DFT results

Sn2Cu2Ca [C2/m], r2SCAN structure, axes b < c < a / LAK + Boltzmann transport with a constant relaxation time (remark: the same calculation in r2SCAN missed its lab check on Hall coefficients for a constant mean free path) / low-field ordinary Hall constant at 295 K, averaged over field directions (positive if hole-like): 1.61 ×10⁻¹⁰ m³/C
gas-phase dissociative ionization e⁻ + Ta(NtBu)Br3 → Ta(NtBu)Br2 + Br⁺ + 2 e⁻ / B2GP-PLYP-D3(BJ)//ωB97X-D3(BJ) (remark: not checked against measurements) / thermochemical reaction threshold ΔE(0 K): 16.09 eV